First-principles data

Task: estimate the r2SCAN + SOC result for Cs2TeI4Br2 (space group I4/mmm, no. 139).
Answer: hole-band spin splitting 0.00 meV, coefficient α of the SOC-induced valence-band spin splitting 0.00 eV Å, conduction-band spin splitting 0.00 meV and SOC-induced spin-splitting parameter α (conduction band) 0.00 eV Å

Task: estimate the DFT-r2SCAN result for FePdAgAu (space group P4mm, no. 99).
Answer: reflectance at a wavelength of 450 nm 56 %, reflectance at a wavelength of 550 nm 61 %, reflectance at a wavelength of 633 nm 62 % and reflectance at a wavelength of 650 nm 62 %

Task: estimate the r2SCAN+rVV10 result for EuOBr (space group P4/nmm).
Answer: average volume of europium atoms by Bader partitioning 16.2 Å3, average volume of oxygen atoms by Bader partitioning 12.2 Å3 and average volume of bromine atoms by Bader partitioning 33.0 Å3

Q: What does r2SCAN+rVV10 give for NbBr3 (space group P-1, no. 2)?
A: The average net Bader charge per Nb atom is 1.57 e and the average net Bader charge per Br atom is -0.52 e.

Task: estimate the DFT-r2SCAN result for YRhAl (space group P-62m, no. 189).
Answer: abs. cross section per particle volume (small sphere in water, 400–700 nm) 15 μm²/μm³ and abs. cross section per particle volume (small sphere in water, 700–1350 nm) 5.6 μm²/μm³

Task: estimate the DFT-r2SCAN result for CaMgIn (space group P4/nmm, no. 129).
Answer: shortest Mg–In bond length 3.02 angstrom and shortest Ca–In bond length 3.30 angstrom

Q: What does DFT-r2SCAN give for Am (space group P63/mmc)?
A: The reflectance at a wavelength of 450 nm is 55 %, the reflectance at a wavelength of 550 nm is 55 %, the reflectance at a wavelength of 633 nm is 54 % and the reflectance at a wavelength of 650 nm is 53 %.

Q: What does r2SCAN+rVV10 give for C10H16N2O3S4 (space group C2/c, no. 15)?
A: The shortest H–O bond length is 0.99 angstrom, the shortest C–H bond length is 1.09 angstrom, the shortest C–N bond length is 1.35 angstrom, the nearest-neighbour C–C distance is 1.36 angstrom and the shortest C–S bond length is 1.67 angstrom.

Task: estimate the r2SCAN+rVV10 result for CaPb2Br6 (space group R-3m, no. 166).
Answer: shortest Ca–Br bond length 2.92 angstrom and shortest Pb–Br bond length 3.03 angstrom

Q: What does DFT-r2SCAN give for Na2TcO4 (space group Fd-3m, no. 227)?
A: The atomic volume is 13.2 A^3/atom.

Task: estimate the r2SCAN+rVV10 result for BaSr2MnS4 (space group Cmcm, no. 63).
Answer: K/G 1.95, longitudinal acoustic velocity 4.68 km/s, S-wave velocity VS 2.58 km/s, average speed of sound 2.87 km/s, Debye temperature (ΘD) 286 K and theoretical minimum κL 0.61 W/mK

Task: estimate the r2SCAN+rVV10 result for K3Ce3GeS8 (space group R-3m, no. 166).
Answer: E_form -1.72 eV/atom

Q: What does r2SCAN+U give for TaMoO5 (space group C2/c, no. 15)?
A: The effective density of states in the valence band at 300 K is 7.8e+19 per cm³, the energy separation to the next valence band of the same spin is 0.50 eV and the energy distance to the opposite-spin VBM is 0.60 eV.

Task: estimate the DFT-r2SCAN result for Ca3Ni8Cu (space group R3m, no. 160).
Answer: average volume of calcium atoms by Bader partitioning 12.0 Å3, average volume of nickel atoms by Bader partitioning 14.8 Å3 and average volume of copper atoms by Bader partitioning 14.8 Å3

Task: estimate the DFT-r2SCAN result for Pr7Pt3 (space group P63mc).
Answer: C11 81.6 GPa, C12 50.6 GPa, C13 38.5 GPa, C33 69.8 GPa and C44 16.0 GPa

Task: estimate the DFT-r2SCAN result for WRuB4 (space group P-6m2, no. 187).
Answer: N(EF) including spin-orbit coupling 0.33 per eV per atom and SOC-corrected cohesive energy 6.72 eV/atom

Task: estimate the DFT-r2SCAN result for Cs2W3O9(TeO3) (space group P63, no. 173).
Answer: electron DOS mass mde 9.3 m_0, effective density of states in the conduction band at 300 K 7.2e+20 per cm³, energy separation between the two lowest conduction bands 0.00 eV, effective mass (holes) 8.5 m_0, density of states effective mass of holes 11 m_0 and effective density of states in the valence band at 300 K 8.9e+20 per cm³

Task: estimate the DFT-r2SCAN result for La2Rh3AgSb4 (space group P-4m2, no. 115).
Answer: electronic DOS at the Fermi energy 0.42 per eV per atom

Q: What does DFT-r2SCAN give for Sr2Au3InGe4 (space group P-4m2, no. 115)?
A: The interband contribution to ε2 at 3 eV is 12 and the interband contribution to ε2 at 5 eV is 6.5.

Q: What does DFT-r2SCAN give for LiScHfO4 (space group Imma)?
A: The E_form is -3.40 eV/atom.

Q: What does DFT-r2SCAN give for NbVAl (space group Pnma)?
A: The worst-axis resistivity scaling figure of merit ρ0 × λ is 22.8 ×10⁻¹⁶ Ω m².

Task: estimate the DFT-r2SCAN result for Pd2InO4 (space group I41/a, no. 88).
Answer: shortest Pd–O bond length 1.99 angstrom and shortest In–O bond length 2.19 angstrom

Task: estimate the DFT-r2SCAN result for AmI2·2H2O (space group C2/c, no. 15).
Answer: net magnetic moment μ 0.78 μ_B/atom

Task: estimate the DFT-r2SCAN result for Ce2Rh3Be (space group R-3m, no. 166).
Answer: atomic volume 16.9 A^3/atom